Zr5Co2Ir (space group I4/mcm) by DFT-r2SCAN => spectral reflectance R(λ) at 450 nm 54 %, spectral reflectance R(λ) at 550 nm 56 %, spectral reflectance R(λ) at 633 nm 59 %, spectral reflectance R(λ) at 650 nm 59 %
AgAu₂La₄Pd (space group #166) by DFT-r2SCAN => N(E_F) with SOC 0.84 per eV per atom
Br₂CdCl₆Na₆ (space group #225) by r²SCAN+rVV10 => energy above the convex hull 24 meV/atom, atomisation energy per atom 3.17 eV atom⁻¹, volumetric mass density 2.84 g/cm3
AlCrNa₂O₄ (space group #10) by r²SCAN+U => energy above the convex hull 18 meV/atom, volumetric mass density 4.01 g/cm3